DFT results

compound, space group, case, theory, remark, result
Pb₅Sn₂Se₇, "P1̄, #2", "In_Sn, 1 in 4", PBEsol, -, substitution energy 0.26 eV
V2TiMoS8, Pmm2, -, PBEsol+DMFT, -, largest lasting moment of a d shell in the paramagnet 0.670 μB; largest instantaneous moment of a d shell 1.834 μB
Hf₄CoAg, "P4/mmm, #123", "(110) surface plane, 8.9 Å film", PBEsol, -, work function 3.90 eV
K2NaNbSe4, -, "(100) film, about 12 Å thick (on the ordered crystal's own axes), with Te for the outermost Se", r²SCAN, -, electron affinity 4.30 eV
SrIrCoO₆, "P312, #149", -, PBEsol, -, bulk modulus 105 GPa
La2PuB6C3, R-3m, -, PBEsol, not the ground state, formation energy -0.41 eV/atom
Cr₂SbTe₆, "P3̄1m, #162", "(112̄0) surface plane, 10.5 Å film", HSE06, not the ground state, work function 5.24 eV
δ-Pd₂Al₃, "P3̄m1, #164", "As_Al (11-fold site), 1 in 27", optB86b-vdW, -, density of states within about 0.4 eV of the Fermi level 0.253 states/eV per atom
Ir3PtGa4, P4/mmm, -, MACE-MPA-0 (machine-learned potential), -, formation energy -0.42 eV/atom
Sr₂MnCu₃As₄, "P4̄m2, #115", "Au_Cu (5-fold site), 6.67% Au", r²SCAN, not the ground state, lattice constant a 4.369 Å; lattice constant c 10.23 Å; mean distance from the doped site to its 5 nearest neighbours 2.658 Å; change in volume per atom 1.082 %
L11 PdAg, "R3̄m, #166", "Cu_Pd, 1 in 16", SOGGA, -, substitution energy 0.19 eV
Yb₂CoNi₃Si₄, "C222, #21", -, HSEsol, -, density of states within about 0.4 eV of the Fermi level 0.396 states/eV per atom; spin polarisation near the Fermi level 16.63 %; largest spin moment on one atom 1.265 μB